Calculated properties

Q: What does r2SCAN-D4/SMD//B3LYP-D4 give for the acid-assisted hydrolytic rupture of the Si–F bond in Si(SiH3)3–F (a cluster mimicking halogen-etched silicon) by the H3O⁺ ion in aqueous media (4 added explicit waters, c(etchant) = 1 mol/L, along the associative path) (remark: this method missed its lab check; probably too high, as the hydronium must stay beside the bond)?
A: The reactant-complex free energy at 25 °C, referenced to the free reactants is 30.5 kJ/mol, the ΔG(INT) vs. separated reactants (adduct, 25 °C) is 72.1 kJ/mol and the ΔG of the product complex vs. separated reactants (25 °C) is 41.5 kJ/mol.

Q: What does PBEsol ΔSCF on r2SCAN+rVV10 geometries give for a C atom (bonded to H and 2 C; one of 5 alike) of intact adsorbed aniline on bare AlN(10-10) (coverage 1.08 per nm²) (remark: not checked against measurements)?
A: The C 1s BE shift vs. C bound to H and 2 C in aniline vapor, averaged over 5 such atoms is 0.34 eV.

Task: estimate the r2SCAN+rVV10//rev-vdW-DF2 result for the reaction RhCp(CO)2(g) + 25/2 O3(g) → Rh(s) + 5 CO2(g) + 2 CO(g) + 25/2 O2(g) + 5/2 H2O(g) (remark: this method missed its lab check, putting depositions too far uphill).
Answer: electronic energy of reaction -47.29 eV, thermodynamic driving force as ΔG of reaction at 200 °C, each gas at 1 bar -52.92 eV, thermodynamic driving force as ΔG of reaction at 300 °C, each gas at 1 bar -54.12 eV and thermodynamic driving force as ΔG of reaction at 400 °C, each gas at 1 bar -55.30 eV

Q: What does r2SCAN on r2SCAN+rVV10 geometries give for a free-standing (0001) film of 6 cation layers cut from hexagonal (P-3m1) La2O3 (indexed on a 3.9 × 3.9 × 6.1 Å cell, 2×2 cell, bare, doped with 1 Lu for La per 53 Å² cell, dopants in the outermost cation layer) (remark: the same calculation in r2SCAN+rVV10 missed its lab check)?
A: The energy change on moving Lu from the film's middle to the site, negative if favorable is 0.396 eV per Lu.

Q: What does r2SCAN+rVV10 give for the Ru(0001) surface carrying 5.3 adsorbed iodine atoms per nm², with no termination before adsorption (0.76 nm² surface cell)?
A: The pre-modification mean Bader charge of surface Ru that becomes bonded to 1 added I is -0.06 e, the mean Bader charge of surface Ru bonded to 1 added I, after modification is 0.04 e, the average backbond length to Ru before the modification for surface Ru bound to 1 of the added I (intact backbonds only) is 2.656 angstrom and the average length of the unbroken Ru–Ru back bonds after surface modification, for surface Ru atoms with 1 added I attached is 2.653 angstrom.

Q: What does optB88-vdW//rev-vdW-DF2 give for SiHI2 adsorbed on a silicon-terminated C54 TiSi2(111) surface already carrying 3.7 N(CH3)2 per square nanometer (surface cell area 1.36 nm²) (remark: the same calculation in rev-vdW-DF2 missed its lab check on clean surfaces; the layer rearranges into a higher form than its reference, and a lower one may exist)?
A: The ΔE_form with HI, SiH4 and H2 gases as the energy reference is -1.95 eV and the shift in adsorption energy vs. the clean surface (positive if weaker) is 0.54 eV.

Q: What does r2SCAN+rVV10 give for the etch step (*Ge)(*GeH)2Ge(OCH3) + H2O(g) → (*Ge)(*GeH)Ge(OCH3)(OH) + *GeH2 (H2O breaking the Ge-Ge chain bond) on H-terminated Ge(110) (one H per surface Ge atom) (1.36 nm² surface cell)?
A: The Ge-O distance at the transition state (a bond that the reaction forms) is 1.94 Å, the Ge-H distance at the transition state (a bond that the reaction forms) is 1.80 Å, the scissile O–H bond length in the transition structure is 1.17 angstrom, the TS bond distance of the Ge–Ge bond cleaved in the reaction is 3.51 angstrom and the ν_imag(TS) (lower bound) is 510 cm-1.

Q: What does LAK on r2SCAN geometries give for a Ga atom (bonded to 4 O; 3.99 Å from the defect) at interstitial H (charge -1; as H on metal; nearest metals Ga at 1.5 Å, Zn at 2.1 Å, Ga at 2.7 Å, Zn at 2.9 Å and Ga at 3.1 Å) in non-crystalline Ga-Zn oxide of metal composition Ga:Zn = 1:1 (remark: such values missed their lab check; a learned potential made the glass; usually not the lowest form at this charge; includes a lasting rearrangement of the glass)?
A: The ⁷¹Ga quadrupolar coupling constant C_Q is 10.8 MHz.

Q: What does DFT-r2SCAN give for an O atom (bonded to 3 Ga; 2.21 Å from the defect) at an O vacancy with one H 3.7 Å away (charge -1; as H on metal; the missing O was bonded to 1 In, 1 Ga and 2 Zn; the metals nearest to the vacant site are Ga at 1.2 Å, Ga at 1.7 Å, Ga at 2.8 Å, Zn at 3.0 Å and In at 3.3 Å) in amorphous InGaZnO4 generated with a cooling rate of 3 K/ps (remark: not checked against measurements; a learned potential made the glass; it may ionize in a larger cell; metals trap two of the electrons, and in HSE06 such forms are almost never as stable as charge +1; without the cell's charged background, about 0.2 eV higher per unit of positive charge; with the core hole its sign may differ)?
A: The initial-state oxygen 1s core-electron binding energy minus its mean value in the film without defects is 0.11 eV and the ΔE_B(O 1s, initial state) with respect to the same site in the defect-free cell is -0.02 eV.

Task: estimate the LAK on r2SCAN geometries result for an O atom (bonded to 2 In and 1 Zn; 3.79 Å from the defect) at interstitial H (charge -1; as a hydroxyl; nearest metals Zn at 2.5 Å, Zn at 2.6 Å, Zn at 2.7 Å, Zn at 2.7 Å and In at 2.9 Å) in non-crystalline In-Zn oxide of metal composition In:Zn = 1:3 (remark: such values missed their lab check; a learned potential made the glass; it may ionize in a larger cell; metals trap two of the electrons, and in HSE06 such forms are almost never as stable as charge +1; includes a lasting rearrangement of the glass).
Answer: C_Q(¹⁷O) 4.31 MHz

Task: estimate the r2SCAN+rVV10 result for Hf0.5Zr0.5O2 (polar orthorhombic, No. 29) doped with La and Mo on 12.5% and 6.25% of the cation sites respectively (zero stress, single Hf13Zr13La4Mo2O64 SQS, homogeneous polarization switching via the tetragonal phase).
Answer: mean anion shift relative to the cation sublattice 0.452 angstrom and Z* of an anion averaged over its travel -1.95 e

Task: estimate the LAK on r2SCAN geometries result for a Ga atom (bonded to 5 O at 1.83 to 2.18 Å) in In-Ga-Zn oxide (amorphous, 1:4:1 metal atomic ratio) (non-defective cell, melt-quench realization 5) (remark: such values missed their lab check; a learned potential made the glass).
Answer: ⁷¹Ga quadrupolar coupling constant C_Q 20.5 MHz